formula, system, theory, remark, "O K-edge XANES peak height (absolute cross section, peak 1 of 3) [Mb]", "σ_peak (O K-edge, 2nd of 3 peaks) [Mb]", O K-edge absorption cross section at the 3rd of 3 peaks [Mb]
amorphous InGaZnO4 generated with a cooling rate of 3 K/ps, "O atom (neighbours Ga at 1.90 Å (which has 4 O), In at 2.18 Å (5 O), In at 2.27 Å (6 O), In at 2.27 Å (5 O)), no defects, quench #3, broadening = 1 eV, energy calibrated to expt. ZnO peak", r²SCAN with a full core hole, not checked against measurements; a learned potential made the glass, 1.27, 0.78, 0.39
In-Ga-O in the amorphous phase (In:Ga at. ratio 1:5), "O atom (neighbours Ga at 1.82 Å (which has 4 O), Ga at 1.88 Å (4 O), Ga at 2.04 Å (4 O); 2.3 Å from the defect) at an O vacancy (charge 0; the missing O was bonded to 3 Ga; nearest metals Ga at 1.5 Å, Ga at 1.6 Å, Ga at 2.2 Å, Ga at 3.5 Å and Ga at 3.9 Å), 1 eV broadening, energies calibrated against the measured ZnO peak", r²SCAN with half a core hole, not checked against measurements; a learned potential made the glass, 1.23, 1.05, 0.42